Calculated properties

Cs2SrCaBr6 (Fm-3m, cubic) / DFT-HSE06 / calculated smallest direct band-gap energy Eg,dir 5.56 eV / calculated band gap including spin-orbit coupling 5.46 eV
WMoTe3Se (P3m1, trigonal) / DFT-HSE06 / calculated smallest direct band-gap energy Eg,dir 0.36 eV / calculated band gap including spin-orbit coupling 0.08 eV / calculated minimum direct band gap with spin-orbit coupling 0.08 eV
YMnPaO6 (P312, trigonal) / DFT-HSE06 / calculated smallest direct band-gap energy Eg,dir 3.29 eV / calculated band gap including spin-orbit coupling 3.18 eV
Fe2As3P (Pm, monoclinic) / DFT-HSE06 / calculated smallest direct band-gap energy Eg,dir 1.79 eV / calculated band gap including spin-orbit coupling 1.23 eV
C10H24CdCl2N4S2 (P-1, triclinic) / r²SCAN+rVV10 / calculated smallest direct band-gap energy Eg,dir 4.23 eV
Sr2GdCu2GaO7 (Ima2, orthorhombic) / r²SCAN+U / calculated smallest direct band-gap energy Eg,dir 1.80 eV
ZnV2Cl6 (C2/m, monoclinic) / DFT-HSE06 / calculated smallest direct band-gap energy Eg,dir 4.00 eV
La2TiN3H (Immm, orthorhombic) / DFT-HSE06 / calculated smallest direct band-gap energy Eg,dir 0.88 eV / calculated band gap including spin-orbit coupling 0.87 eV / calculated minimum direct band gap with spin-orbit coupling 0.87 eV